Computed values

* gas-phase reaction GeCl(OiPr)3 → GeCl(OiPr)2 + OiPr: a collision-limit estimate on CCSD(T)//PBE0-D3(BJ) (remark: not checked against measurements) log10 of an upper bound on the high-pressure rate constant in s⁻¹ (200 °C) -22.9, log10 of an upper bound on the high-pressure rate constant in s⁻¹ (300 °C) -15.2, log10 of an upper bound on the high-pressure rate constant in s⁻¹ (400 °C) -9.8
* gas-phase reaction NbF4(OEt) → NbF4 + OEt: a collision-limit estimate on ωB97M(2)//PBE0-D3(BJ) (remark: not checked against measurements) log10 of an upper bound on the high-pressure rate constant in s⁻¹ (200 °C) -23.7, log10 of an upper bound on the high-pressure rate constant in s⁻¹ (300 °C) -16.1, log10 of an upper bound on the high-pressure rate constant in s⁻¹ (400 °C) -10.8
* gas-phase reaction RhI3 → RhI2 + I: a collision-limit estimate on PBE0-D3(BJ) (remark: not checked against measurements; a ground state's spin is unsure) log10 of an upper bound on the high-pressure rate constant in s⁻¹ (200 °C) -1.4, log10 of an upper bound on the high-pressure rate constant in s⁻¹ (300 °C) 1.7, log10 of an upper bound on the high-pressure rate constant in s⁻¹ (400 °C) 3.9
* gas-phase reaction TeMe(NCO) → TeMe + NCO: a collision-limit estimate on CCSD(T)//PBE0-D3(BJ) (remark: not checked against measurements; spin-orbit coupling is treated only roughly) log10 of an upper bound on the high-pressure rate constant in s⁻¹ (200 °C) -9.9, log10 of an upper bound on the high-pressure rate constant in s⁻¹ (300 °C) -5.1, log10 of an upper bound on the high-pressure rate constant in s⁻¹ (400 °C) -1.7
* gas-phase reaction BiPh3 → BiPh2 + Ph: a collision-limit estimate on ωB97M(2)//PBE0-D3(BJ) (remark: not checked against measurements) log10 of an upper bound on the high-pressure rate constant in s⁻¹ (200 °C) -9.3, log10 of an upper bound on the high-pressure rate constant in s⁻¹ (300 °C) -4.1, log10 of an upper bound on the high-pressure rate constant in s⁻¹ (400 °C) -0.5
* gas-phase reaction RhBr2 → RhBr + Br: a collision-limit estimate on ωB97M-V//PBE0-D3(BJ) (remark: not checked against measurements; unsure, as CCSD(T) disagrees; spin-orbit coupling is treated only roughly) log10 of an upper bound on the high-pressure rate constant in s⁻¹ (200 °C) -9.2, log10 of an upper bound on the high-pressure rate constant in s⁻¹ (300 °C) -4.7, log10 of an upper bound on the high-pressure rate constant in s⁻¹ (400 °C) -1.6
* the gas-phase reaction ScCp2(SiMe3) → ScCp2 + SiMe3: a collision-limit estimate on CCSD(T)//PBE0-D3(BJ) (remark: not checked against measurements) log10 of an upper bound on the high-pressure rate constant in s⁻¹ (200 °C) -6.4, log10 of an upper bound on the high-pressure rate constant in s⁻¹ (300 °C) -1.9, log10 of an upper bound on the high-pressure rate constant in s⁻¹ (400 °C) 1.3
* gas-phase reaction TeMe(OtBu) → TeMe + OtBu: a collision-limit estimate on ωB97M-V//PBE0-D3(BJ) (remark: not checked against measurements; spin-orbit coupling is treated only roughly) log10 of an upper bound on the high-pressure rate constant in s⁻¹ (200 °C) -4.8, log10 of an upper bound on the high-pressure rate constant in s⁻¹ (300 °C) -0.7, log10 of an upper bound on the high-pressure rate constant in s⁻¹ (400 °C) 2.2